{"compound": "C8H10Se4", "space_group": "No. 4", "method": "MACE-MPA-0+D3(BJ) (machine-learned potential)", "E_f [eV per atom]": 0.01}